DFT results

Within GGA-PBEsol, Sn2GeSeTe2 [P-3m1] (+1.6% biaxial strain in the (0001) plane, other dimensions held) is found to have a mean in-plane stress, positive in tension of 1.736 GPa.